Computed values

Calculations on the K–Zr pair (neutral atoms, isolated) (lowest electronic state found, head-on collision, by centre-of-mass energy) with scalar-relativistic ωB97M-V (remark: not checked against measurements) yield a minimum internuclear distance at a collision energy of 1000 eV of 0.557 Å and a minimum internuclear distance at a collision energy of 3000 eV of 0.3818 Å.
Calculations on the Ga–Sb pair (neutral atoms, isolated) (lowest electronic state found, head-on collision, by centre-of-mass energy) with scalar-relativistic r²SCAN (remark: not checked against measurements) yield a minimum internuclear distance at a collision energy of 1000 eV of 0.644 Å and a minimum internuclear distance at a collision energy of 3000 eV of 0.4608 Å.
Calculations on the Rh–Ir pair (neutral atoms, isolated) (lowest electronic state found, head-on collision, by centre-of-mass energy) with scalar-relativistic r²SCAN (remark: not checked against measurements) yield a minimum internuclear distance at a collision energy of 300 eV of 0.960 Å, a minimum internuclear distance at a collision energy of 1000 eV of 0.732 Å and a minimum internuclear distance at a collision energy of 3000 eV of 0.539 Å.
With scalar-relativistic PBE0, we obtain for an isolated pair of neutral Se and Tl atoms (lowest electronic state found, head-on collision, by centre-of-mass energy) (remark: not checked against measurements; lacks spin-orbit coupling, which matters here) a minimum internuclear distance at a collision energy of 1 eV of 1.919 Å, a minimum internuclear distance at a collision energy of 3 eV of 1.838 Å, a minimum internuclear distance at a collision energy of 10 eV of 1.669 Å, a minimum internuclear distance at a collision energy of 30 eV of 1.452 Å and a minimum internuclear distance at a collision energy of 100 eV of 1.184 Å.
Calculations on the O–Ga pair (neutral atoms, isolated) (lowest electronic state found, head-on collision, by centre-of-mass energy) with scalar-relativistic ωB97M-V (remark: not checked against measurements) yield a minimum internuclear distance at a collision energy of 1 eV of 1.306 Å, a minimum internuclear distance at a collision energy of 3 eV of 1.261 Å, a minimum internuclear distance at a collision energy of 10 eV of 1.158 Å, a minimum internuclear distance at a collision energy of 30 eV of 1.007 Å, a minimum internuclear distance at a collision energy of 100 eV of 0.789 Å and a minimum internuclear distance at a collision energy of 300 eV of 0.579 Å.
Calculations on an isolated pair of neutral Li and Bi atoms (lowest electronic state found, head-on collision, by centre-of-mass energy) with scalar-relativistic PBE0 (remark: not checked against measurements) yield a minimum internuclear distance at a collision energy of 300 eV of 0.573 Å, a minimum internuclear distance at a collision energy of 1000 eV of 0.3695 Å and a minimum internuclear distance at a collision energy of 3000 eV of 0.2299 Å.
Calculations on the Ne–Tc pair (neutral atoms, isolated) (lowest electronic state found, head-on collision, by centre-of-mass energy) with scalar-relativistic CCSD(T) (remark: not checked against measurements) yield a minimum internuclear distance at a collision energy of 1000 eV of 0.4765 Å and a minimum internuclear distance at a collision energy of 3000 eV of 0.3113 Å.
With scalar-relativistic ωB97M-V, we obtain for an isolated pair of neutral B and Se atoms (lowest electronic state found, head-on collision, by centre-of-mass energy) (remark: not checked against measurements) a minimum internuclear distance at a collision energy of 1 eV of 1.330 Å, a minimum internuclear distance at a collision energy of 3 eV of 1.284 Å, a minimum internuclear distance at a collision energy of 10 eV of 1.175 Å, a minimum internuclear distance at a collision energy of 30 eV of 1.007 Å, a minimum internuclear distance at a collision energy of 100 eV of 0.756 Å and a minimum internuclear distance at a collision energy of 300 eV of 0.540 Å.